At the PET-OMAD-S (machine-learned potential) level, Pt3SnO8 (space group C2/m) shows a bulk modulus of 201 GPa. According to PBEsol, CuLi4Br5 (space group R3m) has a bulk modulus of 25 GPa. At the PBEsol level, CsCaI3 (space group Cmcm) shows a bulk modulus of 15 GPa. According to PBEsol, TiZrSb (space group P4/nmm) has a bulk modulus of 128 GPa. According to MACE-MPA-0 (machine-learned potential), ZnAuNiSr (space group R3m) has a bulk modulus of 50 GPa. At the PET-OMAD-S (machine-learned potential) level, Ru3Ta2Lu (space group P4/mmm) shows a bulk modulus of 179 GPa. According to HSE06, Zn2Ba2OSe2F2 (space group I4/mmm) has a bulk modulus of 66 GPa. At the PET-OMAD-S (machine-learned potential) level, Pb3SnSeTe3 (space group R3m) shows a bulk modulus of 41 GPa. According to PBEsol, TiCu2Ag2S4 (space group I-42m) has a bulk modulus of 73 GPa. According to PET-OMat-S+D3(BJ) (machine-learned potential), SrAg2GeS3Se (space group P1) has a bulk modulus of 48 GPa. According to PET-MAD-S 1.6 (machine-learned potential), PtSbSe (space group Pmn21) has a bulk modulus of 93 GPa. According to PBEsol, Pt2IrGe (space group Fmmm) has a bulk modulus of 259 GPa. At the PBEsol level, LiCd2GaTe4 (space group I-42m) shows a bulk modulus of 34 GPa. According to PET-OMat-S (machine-learned potential), Zr6GaGe (space group P-6m2) (remark: doubtful: the cell is unstable against strain in DFT) has a bulk modulus of 104 GPa. According to HISS, Ti3W3Ge2Si (space group P-62m) has a bulk modulus of 216 GPa. According to PBEsol, Al6PAs3Sb2 (space group P3m1) has a bulk modulus of 66 GPa. According to PET-MAD-S 1.6 (machine-learned potential), ZnHg2Mg3Se6 (space group P3m1) has a bulk modulus of 48 GPa. At the PBEsol level, Pd2ZrP2 (space group P-3m1) shows a bulk modulus of 163 GPa. At the PBEsol level, Zn4PtAu2 (space group R-3m) shows a bulk modulus of 130 GPa. According to HSEsol, CuNiRhTi (space group Pmmm) has a bulk modulus of 222 GPa. At the PBEsol level, ordered Zr0.5Ti0.5Au4 (space group P4/m) shows a bulk modulus of 175 GPa. At the rVV10 level, SnGe2S5Te (space group P1) shows a bulk modulus of 37 GPa. At the PBEsol level, ScYCTe (space group P-3m1) shows a bulk modulus of 100 GPa. According to MACE-MPA-0 (machine-learned potential), SnLa3N (space group Imm2) has a bulk modulus of 40 GPa. According to HSE06, Au3AgY2Mg2 (space group I4mm) has a bulk modulus of 74 GPa. At the PBEsol level, NbTiSi2 (space group Pmc2_1) shows a bulk modulus of 178 GPa. At the HSE06 level, CaNiAgSi2 (space group I-4m2) shows a bulk modulus of 98 GPa. According to rev-vdW-DF2, SnZrSe4 (space group I-4) has a bulk modulus of 18 GPa. At the PBEsol level, MoZrGe2Sb2 (space group P4mm) shows a bulk modulus of 127 GPa. According to PBEsol, Pt6MoAl (space group P4/mmm) has a bulk modulus of 270 GPa. At the MACE-MPA-0 (machine-learned potential) level, Pb2BiNbO6 (space group C2/m) shows a bulk modulus of 116 GPa. At the PBEsol level, ZnAg2I4 (space group P-42m) shows a bulk modulus of 18 GPa.